Simulation summary

Hf2Ni9Sn (No. 123), neutral vacant nickel site (site 3 of 4), supercell size: 48 atoms, reference: pure elements | BEEF-vdW (remark: doubtful: it includes the strain energy of another functional's geometry) | defect formation enthalpy ΔH_f 1.74 eV
La2SnGe2 (No. 127) | DFT (r2SCAN) | average DOS within approximately ±0.4 eV of the Fermi level 0.431 states/eV per atom
HfTaSSe3 (No. 156), fluorine-on-sulfur substitution, 1/4 substitution | r2SCAN+D3(BJ) (remark: doubtful: the average over energy may be far from the value at the Fermi level itself, and can even change the other way) | average DOS within approximately ±0.4 eV of the Fermi level 0.313 states/eV per atom
Ba3Ag5 (No. 63), (110) surface plane, film thickness 8.9 Å | DFT (r2SCAN) | work function φ 2.60 eV
MgAu5Bi (No. 123), neutral vacant gold site (10-fold site), supercell size: 28 atoms, reference: pure elements | optB88-vdW (remark: doubtful: it includes the strain energy of another functional's geometry) | defect formation enthalpy ΔH_f 0.55 eV
D022 NbAl3 | SCAN+rVV10 | average DOS within approximately ±0.4 eV of the Fermi level 0.160 states/eV per atom
cotunnite-type MnF2 (No. 62), (001) surface plane, film thickness 10.3 Å | HSEsol (remark: not the ground state) | ionisation energy 7.42 eV
TiPdAl (No. 194), neutral vacant aluminum site, supercell size: 36 atoms, reference: pure elements | PET-OMAD-S (machine-learned potential) | defect formation enthalpy ΔH_f 2.49 eV
Pd2Au3Sn2 (No. 12), (100) surface plane, film thickness 13.8 Å | DFT-PBEsol | calculated band gap E_g 0.00 eV
Ni3ZnAl2 (No. 123), (110) surface plane, film thickness 8.1 Å | DFT-PBEsol | E_surf 1.78 J m-2
Sn3Ge3Si (No. 8), indium-on-tin substitution (site 5 of 6), 1/18 substitution | hybrid DFT (HSE06) | calculated ε(lowest unoccupied) − ε(highest occupied) 0.000 eV
BaSr3Cu2O6 (C2) | MACE-MPA-0 (machine-learned potential) | mean atomic volume 15.6 Å³/atom
VPt3Zn2, (110) film, about 8 Å thick ({110} on the underlying tetragonal axes), with Pd for the outermost Pt | hybrid DFT (HSE06) | work function φ 4.43 eV
Ba2HgAsSb (P21/m), (010) surface, 14.1 Å film | vdW-DF3-opt1 | EA 3.18 eV
BaIrRh2In4 (No. 12) | DFT (r2SCAN) | length of lattice vector a 7.816 Å | b 4.510 Å | c-axis length 10.60 Å | D_calc 9.123 g/cm^3 | nearest-neighbor distance averaged over all atoms 2.842 Å | average distance between Ba and its 6 nearest neighbours 3.519 Å
Mg4La2PdPt (No. 38) | DFT (LDA) (remark: doubtful: it includes the strain energy of another functional's geometry) | E_mix (ref. Mg2LaPd and Mg2LaPt, both Cmcm) 0.352 meV/atom
Co4Pd3Pt (No. 8) | PET-OMat-S (machine-learned potential) | mean atomic volume 13.4 Å³/atom
ScAgHfS4 (No. 74) | hybrid DFT (HSE06) | mean atomic volume 21.9 Å³/atom
SrMgAg, (100) film, about 8 Å thick (on the ordered crystal's own axes) | MGGAC | work function φ 3.40 eV
Cu2CoRhAl7 (No. 5) | PET-OMat-S (machine-learned potential) | Hill shear modulus 56.89 GPa | Young's modulus (Voigt–Reuss–Hill average) 146.6 GPa | highest Γ-point phonon frequency of the simulation cell 400.1 1/cm | E_mix (ref. Cu2Co2Al7 and Cu2Rh2Al7, both C2/m) 4.027 meV/atom | Poisson's ratio (Voigt–Reuss–Hill average) 0.288 | polycrystalline longitudinal sound velocity 6.119 km/s
FrLuSe2 (No. 166), (11-20) surface plane, film thickness 10.3 Å | DFT-PBEsol | ionisation energy 3.95 eV
chalcopyrite CdGeAs2 (I-42d), Y substituting for Cd, 1 in 10 | TM (remark: doubtful: it includes the strain energy of another functional's geometry) | energy of substitution -0.77 eV
cubic BaF2 (No. 225), lutetium-on-barium substitution, 1/8 substitution | DFT (r2SCAN) | energy of substitution 1.75 eV
TaW (No. 227) | DFT (r2SCAN) | average DOS within approximately ±0.2 eV of the Fermi level 0.713 states/eV per atom | mean Fermi speed 6.779 10⁵ m/s